DFT results

monoclinic Sc10InGaN12 (space group C2/m, No. 12) by LDA => orientationally averaged effective hole mass (harmonic average) 0.385 m0
tetragonal SrMgSe2 (space group P4/mmm, No. 123) by GLLB-SC => orientationally averaged effective hole mass (harmonic average) 0.445 m0
rhombohedral ordered In0.5Ga0.5S (space group R3m, No. 160), 2D form, 3 layers by vdW-DF => orientationally averaged effective hole mass (harmonic average) 3.225 m0
hexagonal BN (space group P-6m2, No. 187), 2D form, 1 layer by PW91 => orientationally averaged effective hole mass (harmonic average) 0.645 m0
monoclinic HfZrGeTiO8 (space group P2, No. 3) by PBE (remark: doubtful) => orientationally averaged effective hole mass (harmonic average) 2.321 m0
Ga4AlAs5 (space group R3m) by PBE => orientationally averaged effective hole mass (harmonic average) 0.066 m0, shear modulus (VRH average) 40.50 GPa, E_VRH 99.84 GPa, Voigt-Reuss-Hill Poisson ratio ν_VRH 0.233, estimated Vickers hardness (empirical correlation) 6.116 GPa
trigonal WSSe (space group P3m1, No. 156) by MS2 => orientationally averaged effective hole mass (harmonic average) 1.010 m0
AlCl3 (space group Pm-3m) by vdW-DF-cx (remark: doubtful) => orientationally averaged effective hole mass (harmonic average) 1.061 m0
monoclinic SnPtS2Se2 (space group P2/m, No. 10), 2D form, 1 layer by r²SCAN+D3(BJ) => orientationally averaged effective hole mass (harmonic average) 0.518 m0
triclinic ordered Al0.375In0.375Ga0.25P0.75As0.25 (space group P1, No. 1) by r²SCAN+rVV10 => orientationally averaged effective hole mass (harmonic average) 0.314 m0
orthorhombic ordered Zn0.5Cd0.5InAlO4 (space group Imm2, No. 44) by PBE (remark: doubtful) => orientationally averaged effective hole mass (harmonic average) 1.763 m0
Sn2SSe3 (space group C2/m) by PBE+D3(BJ) => orientationally averaged effective hole mass (harmonic average) 0.606 m0
WMoSe3Te (space group C2/m), sheet, 1 layer by r2SCAN => orientationally averaged effective hole mass (harmonic average) 0.547 m0
trigonal ZrSSe (space group P3m1, No. 156), 2D form, 3 layers by GLLB-SC => orientationally averaged effective hole mass (harmonic average) 0.270 m0
rhombohedral Sc2FeCoO6 (space group R3, No. 146) by PBEsol (remark: doubtful) => orientationally averaged effective hole mass (harmonic average) 3.323 m0
rhombohedral PbHgTe2 (space group R3m, No. 160), 2D form, 3 layers by PW91 (remark: doubtful: the gap is so narrow that the bands may be inverted) => orientationally averaged effective hole mass (harmonic average) 0.636 m0
monoclinic ordered WS0.5Se1.5 (space group P2_1/m, No. 11), 2D form, 1 layer by PBE+D3(BJ) => orientationally averaged effective hole mass (harmonic average) 0.452 m0
Ga3AlIn2N6 (space group P31m) by r2SCAN => orientationally averaged effective hole mass (harmonic average) 0.434 m0, shear modulus (VRH average) 90.91 GPa, E_VRH 232.7 GPa, ω_max(Γ) of the simulation cell 741.0 cm-1, ΔE_mix vs. P3m1 GaAlN2 and P3m1 GaInN2 -18.06 meV atom⁻¹, Voigt-Reuss-Hill Poisson ratio ν_VRH 0.280
orthorhombic CdInGaSe4 (space group P222, No. 16) by PBEsol => orientationally averaged effective hole mass (harmonic average) 0.253 m0, shear modulus (VRH average) 17.28 GPa, E_VRH 44.90 GPa, ω_max(Γ) of the simulation cell 249.8 cm-1, ΔE_mix vs. P-42m CdIn2Se4 and P-42m CdGa2Se4 -1.182 meV atom⁻¹, Voigt-Reuss-Hill Poisson ratio ν_VRH 0.299
monoclinic ordered AlSb0.25P0.25As0.5 (space group Pm, No. 6) by PBEsol => orientationally averaged effective hole mass (harmonic average) 0.355 m0, shear modulus (VRH average) 37.50 GPa, E_VRH 95.38 GPa, ω_max(Γ) of the simulation cell 399.5 cm-1, ΔE_mix vs. Pmn21 Al2PAs and Pmn21 Al2SbAs 18.86 meV atom⁻¹
monoclinic Hf2TiS6 (space group C2/m, No. 12), 2D form, 2 layers by rSCAN => orientationally averaged effective hole mass (harmonic average) 0.241 m0
SnGe3Te4 (space group Cm) by r2SCAN => orientationally averaged effective hole mass (harmonic average) 0.179 m0
trigonal La2YLuO6 (space group P3m1, No. 156) by PBE (remark: doubtful) => orientationally averaged effective hole mass (harmonic average) 1.216 m0
trigonal Hf3Se5S (space group P31m, No. 157) by LDA => orientationally averaged effective hole mass (harmonic average) 0.300 m0